Simulation summary

compound, case, method, remark, O 1s XPS binding energy shift vs. the mean over O atoms in the defect-free film [eV]
amorphous InGaZnO4 generated with a cooling rate of 270 K/ps, "O atom (neighbours Zn at 1.90 Å (which has 4 O), Zn at 1.95 Å (4 O), In at 2.09 Å (5 O), Zn at 2.09 Å (5 O); 3.29 Å from the defect) at an O vacancy (charge 0; the missing O was bonded to 1 In, 1 Ga and 1 Zn; nearest metals Ga at 1.6 Å, In at 2.4 Å, Zn at 2.5 Å, Zn at 2.8 Å and In at 3.0 Å)", LAK ΔSCF on r²SCAN geometries, not checked against measurements; a learned potential made the glass; it may ionize in a larger cell, -0.51